Calculated properties

GaAlPSb (11-20) surface in R3m, 4.1 Å thick layer | DFT-LDA | specific surface energy: 0.57 J/m2